Calculated properties

PbBr<sub>2</sub> (Cmce), 2D slab, 2L
functional: LAK
electron affinity (EA): 4.03 eV

HfSnS<sub>4</sub> (P2/m), 2D slab, 1L
functional: HSEsol
electron affinity (EA): 6.14 eV

ordered InSe<sub>0.5</sub>S<sub>0.5</sub> (P3m1), 2D slab, 2L
functional: HSE06@PBE
electron affinity (EA): 4.32 eV

CdSb<sub>2</sub> (Pna2<sub>1</sub>), (100)-oriented surface, 5.7 Å thick layer
functional: r²SCAN
electron affinity (EA): 3.45 eV

KFeCl<sub>3</sub> (Pnma), (001)-oriented surface, 7.1 Å thick layer
functional: GGA-PBEsol
electron affinity (EA): 3.89 eV

wurtzite MgTe, (11-20)-oriented surface, 11.4 Å thick layer
functional: PW91
electron affinity (EA): 3.17 eV

Zn<sub>3</sub>S<sub>2</sub>Se (R3m), (11-20)-oriented surface, 7.7 Å thick layer
functional: HSEsol
electron affinity (EA): 3.19 eV

GaNbO<sub>4</sub> (I-4m2), (100)-oriented surface, 3.8 Å thick layer
functional: r²SCAN
electron affinity (EA): 3.80 eV

RbBiO2 (C2/c), (001) surface, 7.6 Å film
functional: GGA-PBEsol
electron affinity (EA): 2.45 eV

α-Mg<sub>3</sub>Bi<sub>2</sub>, (11-20)-oriented surface, 7.0 Å thick layer
functional: GGA-PBE
remark: doubtful: the k-points may have missed a band edge, or a crossing of bands
electron affinity (EA): 3.96 eV

ordered Al<sub>0.5</sub>Ga<sub>0.5</sub>Te, 2D slab
functional: GGA-PBEsol
electron affinity (EA): 3.61 eV

BeZnS<sub>2</sub> (R3m), (11-20)-oriented surface, 9.0 Å thick layer
functional: HSE06
electron affinity (EA): 3.17 eV